Computed values

compound  space group  system  theory  mean electron mass [electron masses]
Ga3InN4  Amm2  -  DFT (PBEsol)  0.10
ScCu2AlO4 (scandium copper aluminum oxide)  P-3m1, #164  -  DFT (PBEsol)  0.60
ordered SnSe1.5S0.5  R-3m, #166  -  r2SCAN meta-GGA  0.34
Cs2NaYCl6  Fm-3m  -  DFT-LDA  1.49
ordered Cd0.2Zn0.8S  P3m1, #156  (0001) in-plane biaxial strain of -2%  mBJ  0.43
wurtzite magnesium telluride  P63mc, #186  (0001) in-plane biaxial strain of -1.5%  optB88-vdW  0.18
YSc3Al2N6  C2  +2% biaxial strain in the (001) plane  DFT (PBEsol)  0.32
As6 B5 Ga1  Pmm2, #25  -  DFT-LDA  0.29